Simulation summary

An O atom (bonded to 2 In and 2 Ga; 2.88 Å from the defect) at interstitial H (charge -1; as a hydroxyl; nearest metals In at 2.6 Å, Zn at 2.6 Å, Ga at 2.7 Å, In at 2.7 Å and In at 2.7 Å) in InGaZnO4 in the amorphous phase was studied in LAK on r²SCAN geometries (remark: such values missed their lab check; a learned potential made the glass; metals trap two of the electrons, and in HSE06 such forms are almost never as stable as charge +1), where its ¹⁷O quadrupole coupling C_Q (eQV_zz/h) equals 1.91 MHz.